CH₂CHCHCO on Rh(211) by RPBE//rev-vdW-DF2 (remark: the same calculation in rev-vdW-DF2 missed its lab check on binding energies) -> harmonic Gibbs free energy of adsorption at 10 Pa and 200 °C -0.16 eV, harmonic Gibbs free energy of adsorption at 10 Pa and 300 °C 0.15 eV, harmonic Gibbs free energy of adsorption at 10 Pa and 400 °C 0.45 eV
one W atom on free-standing pristine monolayer 1H-WSe2, at 4% biaxial tension by r2SCAN+rVV10 (remark: this method missed its lab check; the top is a crossing of two electronic states) -> transition-state energy relative to the isolated atom, for passage through the sheet -1.22 eV, E_f of the penetration transition state (μ_W = bulk W) 7.14 eV
adsorbed SiCl + adsorbed H → adsorbed HCl + adsorbed Si over W(110) by r2SCAN+rVV10//rev-vdW-DF2 (remark: the same calculation in rev-vdW-DF2 missed its lab check; only an estimate, as no saddle converged) -> E_a relative to separately adsorbed reactants 2.58 eV
amorphous InGaZnO₄, In atom (neighbours O at 2.05, 2.09, 2.19 and 2.20 Å; nearest metal Zn at 3.05 Å; 4.39 Å from the defect) at an O vacancy (charge +1; the missing O was bonded to 2 In, 1 Ga and 1 Zn; nearest metals Zn at 2.2 Å, In at 2.2 Å, In at 2.4 Å, Ga at 2.8 Å and Zn at 3.2 Å) by HSE06 on r2SCAN geometries (remark: not checked against measurements; a learned potential made the glass; it may ionize in a larger cell; this method's Ga and In couplings were 30 to 70% too small in two measured radicals; the isotropic part lacks core polarization; this form is never the stable one in HSE06) -> isotropic hyperfine constant A_iso of ¹¹⁵In 142 MHz, principal hyperfine parameter A_ii of ¹¹⁵In (smallest in magnitude) 138 MHz, principal value of A(¹¹⁵In) with the second-largest magnitude 139 MHz, principal value of A(¹¹⁵In) with the largest magnitude 149 MHz
the reaction MoI4* + SiCl3* → MoI3* + SiCl3I* on Si-terminated Mo3Si(110) by rev-vdW-DF2 -> d_TS(Mo-I), breaking bond 3.34 Å, forming I-Si bond distance at the TS 4.04 Å, magnitude of the imaginary vibrational wavenumber at the saddle point, slab kept rigid 29 cm-1, transition-state net Bader charge of the adsorbate -1.26 e, zero-point vibrational energy correction to the forward reaction barrier -0.01 eV
amorphous Si₃N₄ with 4.3×10¹⁴ cm⁻² NH₂ and 4.3×10¹⁴ cm⁻² NH, reaction N-H* + Hf(OtBu)4 → N-Hf(OtBu)3* + tBuOH (Hf(OtBu)4 = tetrakis(tert-butoxo)hafnium) at a full inhibitor layer of butanal (bound by butanal → C4H8O*; 0.9 per nm²), surface cell area 1.16 nm² by rev-vdW-DF2//r2SCAN+rVV10 (remark: not checked against measurements; an unconfirmed saddle; crowded by its periodic images; its edge-sharing tetrahedra may be unusually reactive; one patch of a glass that a learned potential made; the slab has a lower form) -> energy barrier with respect to the adsorbed state 0.80 eV
Ni self-adatom on Ni(111) by transition-state theory on RPBE (remark: the same calculation in r2SCAN+rVV10 missed its lab check on barriers) -> single-path hopping rate in the most favourable direction at 25 °C 5.5e+10 s⁻¹
gaseous InMe(OH2)⁻, doublet, in loosely held pieces, anion of: aqua(methyl)indium by ωB97X-D3(BJ) -> Hirshfeld charge q(In) -0.43 e, Hirshfeld atomic spin population of indium 0.88
bare CoSi2(111), ending in a Si-Co-Si trilayer, butanethiol adsorbed, 1.10 nm² cell, gas at 10 Pa by transition-state theory on r2SCAN+rVV10 (remark: not checked against measurements) -> lg θ_eq for molecular adsorption at 250 °C, with no reactions considered -2.0
the gas-phase dissociation InBr2 → InBr + Br by ωB97M-V//ωB97X-D3(BJ) (remark: not checked against measurements) -> bond dissociation energy at 0 K 1.39 eV
monoclinic ZrO₂, Mg(Zr)–V(O) complex, charge 0, on the O site with 3 Zr at 2.05 to 2.16 Å, atom: Zr with 6 O at 2.04 to 2.23 Å, 2.3 Å from the defect by HSE06 ΔSCF on r2SCAN geometries (remark: such values missed their lab check, which had only other elements) -> E_B(Zr 3d) − E_B(Zr 3d, perfect crystal) 0.25 eV
near-interface Sn_Ga plus H in an a-Al₂O₃/a-InGaZnO₄ stack, z = 2.5 Å into amorphous InGaZnO₄, with z = 0 at interface 1 by r2SCAN (remark: one site in one model; includes a wider rearrangement of the stack; not checked against measurements) -> defect passivation energy, H₂ molecule reference, mid-gap Fermi level of amorphous InGaZnO₄ (negative = energy released) -1.53 eV
amorphous SiO2 with 4.1 OH per nm², etch step (*O)Si(OH)3 + HF(g) → *OH + SiF(OH)3(g) (HF breaking the last Si-O back bond; once the site has reacted with 2 H2O), at the Si that starts bonded to O at 1.61, O at 1.61, O at 1.63 and O at 1.65 Å, whose 1.63 Å bond breaks, 1.45 nm² cell by rev-vdW-DF2//r2SCAN+rVV10 (remark: r2SCAN+rVV10 missed its lab check on barriers; one patch of a glass that a learned potential made; one site of one small amorphous model; the surface is metastable, as it has a lower form) -> reaction barrier measured from the adsorbed initial state 1.53 eV, transition-state energy minus the sum of the isolated reactant energies 0.85 eV, reverse barrier from the adsorbed products 1.60 eV
dissociation of adsorbed CH₃O into CH₃* and O* on Al-terminated θ-CuAl₂(001) by rev-vdW-DF2 (remark: not checked against measurements) -> ΔE of reaction with adsorbates at infinite separation -1.47 eV
Cl⁻ production by DEA to gas-phase RhCl₂ with RhCl as the neutral fragment by PBE0-D3(BJ)//ωB97X-D3(BJ) (remark: not checked against measurements) -> thermodynamic threshold energy at 0 K -0.30 eV
hydrogen interstitial (H_i) in amorphous In₂O₃ by HSE06 (relaxed in HSE06) (remark: a learned potential made the glass; not checked against measurements; in r2SCAN it would probably ionise first at some sites; a larger cell would probably lower r2SCAN's barrier at some sites) -> standard deviation over sites of the lowest single-hop migration barrier for H moving between metal atoms, charge state -1 0.45 eV
gaseous P(SH)3 by PBE0-D3(BJ) -> interatomic distance between the central phosphorus atom and the sulfur atom of the ligand 2.122 Å, q_IAO of the central P 0.38 e, atoms-in-molecules (AIM) charge of the central P atom 0.97 e
Sr-doped tetragonal (P42/nmc) Hf₀.₅Zr₀.₅O₂ with Sr on 6.25% of cation sites and compensating vacancies on 3.12% of O sites, epitaxially strained to the (001) plane of the polar phase at 0% biaxial strain, in its own lowest-energy orientation, single Hf₁₅Zr₁₅Sr₂O₆₂ SQS by r2SCAN (remark: not checked against measurements; the tetragonal cell is distorted, and is tetragonal only on average) -> mean optical dielectric constant 4.75
substitutional C on Si sites at the (113) twin boundary of C54-TiSi₂, occupying the Si site 0.7 Å away from the GB plane, solute areal density 1/(0.72 nm²), shortest axis a, longest axis c by r2SCAN (remark: not checked against measurements; the solute relaxes over 1 Å off that site) -> ΔE_seg from a substitutional site in bulk TiSi₂ (negative = attractive) -1.50 eV
tetragonal BaTiO3 (P4mm), interstitial Si, with the pure elements as reservoirs by HSE06 (remark: the perfect host is probably unstable at 0 K; a lower state may be missing; not checked against measurements) -> defect formation energy at mid-gap -1.57 eV, favoured charge state with the Fermi energy at the middle of the band gap 4 e, E_f(q = +4, E_F = E_VBM) -8.31 eV
(110) ZnF₂, reaction Zn* + 2 F* + pyridine(g) → Zn vacancy + ZnF2(py)(g) (py = pyridine) at a top Zn atom (originally bonded to 5 F), 1.65 nm² supercell by ωB97M-V//r2SCAN+rVV10 (remark: not checked against measurements) -> overall reaction energy per atom removed 2.71 eV
gas-phase reaction GaH2Cl → GaHCl + H by r2SCAN-D4//PBE0-D3(BJ) (remark: not checked against measurements) -> reaction enthalpy for bond cleavage at 298 K 316.5 kJ mol⁻¹
otherwise H-covered Si(001)-2×1 with rebonded SB steps, reaction AsH2* + H* → AsH* + H2(g) (elimination from an adsorbed fragment; the group's H leaves with the other site's H) at two neighbouring rebonded atoms at a step's foot (Si-AsH2 and Si-H), 4.73 nm² cell by r2SCAN+rVV10 (remark: not checked against measurements; the path's product lies well above the lowest) -> ΔE_r to the adsorbed product state, prior to desorption 2.00 eV
wurtzite AlN with Sc on 41.7% of the cation sites, stress-free, one quasi-random Al28Sc20N48 cell, single domain by HSE06 (remark: uncertain, as one strain is very soft; functionals disagree widely) -> d33 39.9 pm/V
the reaction Ir(C2H4)2(Cp)* → Ir(cyclo[CCHCHCHCH])(C2H4)2* + H* on Si-terminated IrSi(011) (axes b < a < c) by rev-vdW-DF2 (remark: this method missed its lab check; an adsorbed state has a lower form, perhaps behind a barrier) -> activation energy from the adsorbed reactant 0.56 eV
electron-induced breakup of a free Mo(PF₃) molecule into atomic molybdenum, the PF₃⁺ cation and 2 outgoing electrons by B2GP-PLYP-D3(BJ)//ωB97X-D3(BJ) (remark: not checked against measurements; a ground state's spin is unsure) -> thermodynamic threshold energy at 0 K 11.52 eV
second transition state for cleavage of the Ga–P bond in the GaP cluster model Ga(OH)₂(H₂O)-PH₂ by OH⁻ in water, 6 further explicit waters, etchant at 1 mol/L, hydrolysis; at this point: H transfer by B3LYP-D4/C-PCM -> Ga–P distance to the leaving group 4.135 Å, unsigned wavenumber of the imaginary mode 990 cm-1
initially bare Cu(100), after adsorbing 11.8 N per nm², 1.01 nm² cell by RPBE//r2SCAN+rVV10 (remark: r2SCAN+rVV10 missed its lab check on level shifts; the slab may be too thin) -> φ 4.31 eV, work function shift with respect to the unmodified surface -0.03 eV
gas-phase dissociative electron attachment e⁻ + CoCp(CNMe) → CoCp + CNMe⁻ (as loosely held pieces), CNMe: methyl isocyanide by PBE0-D3(BJ)//ωB97X-D3(BJ) (remark: not checked against measurements) -> thermodynamic threshold energy at 0 K 2.44 eV
Sn_Ta substitutional defect in amorphous Ta₅₀Si₂₀N₃₀, mean value over the sites sampled by PBEsol on r2SCAN geometries (remark: not checked against measurements; a learned potential made the glass; some hops differ from the host atom's; sites were chosen for an easy hop of the host's atom) -> solute–vacancy binding energy for an adjacent Ta vacancy (positive = attraction) 0.71 eV
pristine anatase TiO₂(101), ordered monolayer of the sulfonic acid C12H26O3S (R-SO3H → RSO3* + H*, R = dodecyl, H* on a surface anion), surface density 2.58 molecules per nm², 1 in each cell by optB88-vdW on rev-vdW-DF2 geometries (remark: not checked against measurements) -> energy change per molecule on reaction of the gas with the uncoated surface (negative if energy is released) -3.33 eV
HBr* → Br* + H* on Br-precovered Mo(110) (6.2 Br atoms/nm²), supercell area of 1.12 nm² by RPBE//rev-vdW-DF2 (remark: any barrier to entering the layer is left out; the saddle is mainly another motion than the bond's breaking) -> E_TS − E(gas-phase reactant) 0.26 eV